Crystal	Space group	Functional	Remark	Energy of formation [eV per atom]
Ti<sub>3</sub>GeO<sub>8</sub>	#65	DFT (PBE)	doubtful: it includes the strain energy of another functional's geometry	-2.60